Simulation summary

Crystal, Symmetry, Case, Functional, Remark, Result, lab value
titanium orthosilicate (TiSiO₄), Cmmm, -, rigid-ion Morse (force field), without LO-TO splitting, highest optical phonon frequency at Γ 953 1/cm, -
NiCuIn, P3m1, -, DFT-PBE, -, mean atomic volume 15 Å³ per atom, -
Hf₈C₅, R-3m, "Zr_Hf defect (3-fold site), doped with 12.5% zirconium", DFT (LDA), -, average DOS within approximately ±0.4 eV of the Fermi level 0.427 states/eV per atom, -
Ti₂Te₂P, -, nanosheet, DFT-r2SCAN, -, average DOS within approximately ±0.4 eV of the Fermi level 0.403 states/eV per atom, -
HfZr₃TiN₅, R3m, -, DFT (LDA), -, formation enthalpy -2.1 eV atom⁻¹, -
4H-Ag, P63/mmc, "(0001) surface, 7.0 Å film", DFT-PBEsol, -, surface formation energy 1.0 J m-2, Ag (Fm-3m): mean surface energy 1.14 J/m² (crystal-vapor)
B₄SbP₃, P-43m, "P_B⁰ defect, 32-atom supercell, referenced to the pure elements", DFT-PBE, -, E_form 2.8 eV, -
HfTaNbC₃, P3m1, "V_Hf⁰ defect, 24-atom host supercell", DFT-r2SCAN, -, mean radial shift ⟨Δr⟩ of the defect's first neighbours (negative if inward) 0.070 angstrom; maximum host-atom displacement 0.103 angstrom, -